DFT results

According to r2SCAN meta-GGA, the (001) Zr4Co2In5 surface (P2/m, No. 10) (outermost layer In, subsurface In and Zr and, on the other side, outermost layer In, subsurface Zr) has a mean surface energy of 1.30 J/m² and a mean tensile surface stress averaged over directions of 1.0 N/m. At the r2SCAN meta-GGA level, the (010) surface of NdRh3Si2 (Imma) (ending in NdRh over Si and, on the other side, ending in Si over 2 Rh) shows a mean surface energy of 2.01 J/m² and a mean tensile surface stress averaged over directions of 1.2 N/m. At the r2SCAN meta-GGA level, the (111) Mn3AlC surface (Pm-3m, No. 221) (outermost layer a half layer of C, subsurface Mn3Al) shows a mean surface energy of 2.04 J/m² and a mean tensile surface stress averaged over directions of 1.3 N/m. At the r2SCAN meta-GGA level, the (31-1) surface of La2Ti3O9 (C2/m) (ending in Ti3O6 over La2O3 and, on the other side, ending in La2O3 over Ti3O6) shows a mean surface energy of 1.08 J/m², a filled surface states above valence top of 0.63 eV and a mean tensile surface stress averaged over directions of 1.3 N/m. At the r2SCAN meta-GGA level, the (010) Ga2SnO4 surface (Ama2, No. 40) (outermost layer 2 Ga, subsurface 3 O and, on the other side, outermost layer Sn, subsurface 2 O) shows a mean surface energy of 0.84 J/m², an empty surface states below conduction bottom of 0.54 eV and a mean tensile surface stress averaged over directions of 0.0 N/m. At the r2SCAN meta-GGA level, the (011) Ta3Mo5 surface (Immm, No. 71) (outermost layer Ta, subsurface Mo and Ta and, on the other side, outermost layer Mo, subsurface Mo, Ta, Mo and Mo) shows a mean surface energy of 3.30 J/m² and a mean tensile surface stress averaged over directions of 3.1 N/m. According to r2SCAN meta-GGA, the (0001) Ba5Er2Al2ZrO13 surface (P6_3/mmc, No. 194) (outermost layer BaO, subsurface Al and, on the other side, outermost layer Al, subsurface 3 O) has a mean surface energy of 1.06 J/m², a filled surface states above valence top of 0.63 eV and a mean tensile surface stress averaged over directions of 0.1 N/m. At the r2SCAN meta-GGA level, the (001) ErCu2Si2 surface (I4/mmm, No. 139) (outermost layer Er, subsurface Si and, on the other side, outermost layer Si, subsurface 2 Cu) shows a mean surface energy of 2.05 J/m² and a mean tensile surface stress averaged over directions of -0.7 N/m. According to r2SCAN meta-GGA, the (100) Ba3F8 surface (Cm, No. 8) (outermost layer 2 F, subsurface F and 2 F and, on the other side, outermost layer 2 F, subsurface F and Ba) has a mean surface energy of 0.28 J/m² and a mean tensile surface stress averaged over directions of 0.0 N/m. According to r2SCAN meta-GGA, the (011) surface of SrRh5As2 (Immm) (ending in Sr over Rh and, on the other side, ending in Rh over As) has a mean surface energy of 1.60 J/m² and a mean tensile surface stress averaged over directions of 1.7 N/m. At the r2SCAN meta-GGA level, the (0001) surface of LaMg2 (P63/mmc) (ending in La over Mg and, on the other side, ending in 3 Mg over La) shows a mean surface energy of 0.88 J/m² and a mean tensile surface stress averaged over directions of 0.6 N/m. According to r²SCAN+rVV10, the (110) surface of Ag2HgSnSeS3 (Cm) (ending in half a plane of Hg over Se and, on the other side, ending in half a plane of Hg over S) has a mean surface energy of 0.42 J/m² and a mean tensile surface stress averaged over directions of 0.2 N/m. At the r²SCAN+rVV10 level, the (132) surface of MgCd2Se3 (Imm2) (ending in MgCd2Se3 over MgCd2Se3) shows a mean surface energy of 0.53 J/m² and a mean tensile surface stress averaged over directions of 0.2 N/m. At the r²SCAN+rVV10 level, the (101) AgPb4O4Cl surface (P4/n, No. 85) (outermost layer Pb, subsurface Pb and, on the other side, outermost layer Pb, subsurface OCl and AgPb) shows a mean surface energy of 0.50 J/m² and a mean tensile surface stress averaged over directions of 0.3 N/m. At the r2SCAN meta-GGA level, the (001) surface of La2Mg4PtAg (Amm2) (ending in half a plane of La over La, 2 Mg and Pt and, on the other side, ending in half a plane of La over 2 Mg and Ag) shows a mean surface energy of 0.96 J/m² and a mean tensile surface stress averaged over directions of 0.9 N/m. According to r2SCAN meta-GGA, the (100) ScFe4Al surface (F-43m, No. 216) (outermost layer Sc, subsurface 2 Fe and, on the other side, outermost layer 2 Fe, subsurface Al) has a mean surface energy of 2.06 J/m² and a mean tensile surface stress averaged over directions of 1.3 N/m. At the r2SCAN meta-GGA level, the (10-11) Ni3(O2)4 surface (R-3, No. 148) (outermost layer 2 O, subsurface 2 Ni and, on the other side, outermost layer 2 O, subsurface Ni) shows a mean surface energy of 0.83 J/m² and a mean tensile surface stress averaged over directions of 1.2 N/m. At the r²SCAN+rVV10 level, the (221) AgGaTeS surface (Cc, No. 9) (outermost layer AgGa2Te2S, subsurface S and, on the other side, outermost layer AgS, subsurface AgGa2Te2S) shows a mean surface energy of 0.49 J/m² and a mean tensile surface stress averaged over directions of 0.3 N/m. According to r2SCAN meta-GGA, the (013) La3Y2Mg3 surface (Immm, No. 71) (outermost layer Y, subsurface Mg and, on the other side, outermost layer La, subsurface La and La) has a mean surface energy of 0.92 J/m² and a mean tensile surface stress averaged over directions of 0.9 N/m. At the r2SCAN meta-GGA level, the (100) NbCoRuPt surface (Pmmm, No. 47) (outermost layer CoRu, subsurface NbPt and, on the other side, outermost layer NbPt, subsurface CoRu) shows a mean surface energy of 2.76 J/m² and a mean tensile surface stress averaged over directions of 2.8 N/m. According to r2SCAN meta-GGA, the (10-10) surface of Ca2Ni3CuSi2 (P3m1) (ending in half a plane of CaNiCu over 2 Si and, on the other side, ending in half a plane of CaNiCu over CaNi2) has a mean surface energy of 1.69 J/m² and a mean tensile surface stress averaged over directions of 0.9 N/m. At the r2SCAN meta-GGA level, the (111) Ti8ON7 surface (Fm-3m, No. 225) (outermost layer a half layer of Ti, subsurface 4 N and, on the other side, outermost layer a half layer of Ti, subsurface ON3) shows a mean surface energy of 3.10 J/m² and a mean tensile surface stress averaged over directions of 0.3 N/m. At the r2SCAN meta-GGA level, the (0001) Ba3CaIr2O9 surface (P-3m1, No. 164) (outermost layer Ca, subsurface Ba and, on the other side, outermost layer Ba, subsurface 3 O) shows a mean surface energy of 1.29 J/m² and a mean tensile surface stress averaged over directions of 0.6 N/m. At the r2SCAN meta-GGA level, the (100) VZn3 surface (P4/mmm, No. 123) (outermost layer 2 Zn, subsurface VZn and, on the other side, outermost layer VZn, subsurface 2 Zn) shows a mean surface energy of 1.68 J/m² and a mean tensile surface stress averaged over directions of 0.0 N/m.